Compound & Symmetry & Method & Result \\
\hline
Mg5AgAu3 & P63/mcm & r2SCAN & average Bader volume of Mg 6.2 Å^3; average Bader volume of Ag 22.8 Å^3; average Bader volume of Au 36.7 Å^3 \\
Sc$_8$MgZr$_2$ & C2/m, no. 12 & r2SCAN & average Bader volume of Sc 19.3 Å^3; average Bader volume of Mg 30.6 Å^3; average Bader volume of Zr 42.4 Å^3 \\
TiTaMoGa & P4mm, no. 99 & r2SCAN & average Bader volume of Ti 10.7 Å^3; average Bader volume of Ta 16.4 Å^3; average Bader volume of Mo 19.1 Å^3; average Bader volume of Ga 18.2 Å^3 \\
RuCl2F5 & P-1 & r2SCAN+rVV10 & average Bader volume of Ru 9.7 Å^3; average Bader volume of Cl 26.8 Å^3; average Bader volume of F 14.6 Å^3 \\